Computed values

crystal & symmetry & method & shear modulus (Hill average) [GPa] & Young's modulus (Hill average) [GPa] & Poisson's ratio (Hill average) & longitudinal speed of sound in a polycrystal [km/s] & transverse speed of sound in a polycrystal [km/s] & elastic Debye temperature [K] \\
\hline
Cu2Rh5 & Immm & PET-OMat-S (machine-learned potential) & 93.20 & 244.0 & 0.309 & 5.469 & 2.877 & 402.1 \\